DFT results

titanium molybdenum silicide (Ti₃MoSi₄) (Pm)
functional: GGA-PBE
volume: 15 Å³/atom